Computed values

cubic Y2O3 [Ia-3, No. 206], complex formed by substitutional zirconium on the yttrium site and substitutional zirconium on the yttrium site (Zr_Y–Zr_Y), S = 1/2 center of charge -1 and roughly C1 symmetry, on one Y site coordinated by 6 O at 2.28 Å on average and another by 6 O at 2.28 Å on average / DD-PBE0 on HSE06 geometries / sum of O atomic spin populations 0.35 electrons / sum of Y atomic spin populations 0.19 electrons / sum of Zr atomic spin populations 0.46 electrons